HSE06 gives V_O in an amorphous-ZrO₂ stack between TiN(001) electrodes (9.4 Å from the electrode's outer plane at interface 2, in the amorphous ZrO2, at a site bonded to 4 Zr, 8.6×10¹³ per cm²) (remark: one site in one model) a number of Bader electrons that the electrode gains from the defect of 0.41 and a shortest distance across the vacancy, Zr-Zr of 3.11 Å.
r2SCAN gives N-for-O substitution in the amorphous Al₂O₃ layer of an Mo(110)-electrode stack (9.0 Å from the electrode's outer plane at interface 1, in the amorphous Al2O3, at a site bonded to 3 Al, 8.9×10¹³ per cm²) (remark: one site in one model; the defect moves or rebonds away from this site) a number of Bader electrons that the electrode gains from the defect of -0.18, a Bader charge of the N atom of -2.40 e and a length of the N atom's shortest bond, to Al of 1.84 Å.
PBEsol predicts that Ti on Hf's site in a stack of orthorhombic Hf0.5Zr0.5O2 between TiN(111) electrodes with 5.6 more O per nm² (3.0 Å from the electrode's outer plane at interface 1, in the orthorhombic Hf0.5Zr0.5O2, at a site bonded to 7 O, 6.3×10¹³ per cm²) (remark: one site in one model) has a number of Bader electrons that the electrode gains from the defect of -0.37 and a Bader charge of the Ti atom of 1.75 e.
r2SCAN predicts that V_O in an amorphous-HfO₂ stack between TiN(001) electrodes (4.3 Å from the electrode's outer plane at interface 2, in the amorphous HfO2, at a site bonded to 3 Hf, 8.6×10¹³ per cm²) (remark: one site in one model) has a number of Bader electrons that the electrode gains from the defect of 0.00 and a shortest distance across the vacancy, Hf-Hf of 3.13 Å.
PBEsol predicts that F-for-O substitution in the amorphous HfO₂ layer of an W(110)-electrode stack (2.1 Å from the electrode's outer plane at interface 1, at a site bonded to 1 Hf + 3 W, 8.8×10¹³ per cm²) (remark: one site in one model; the defect moves or rebonds away from this site) has a number of Bader electrons that the electrode gains from the defect of 0.48 and a Bader charge of the F atom of -0.79 e.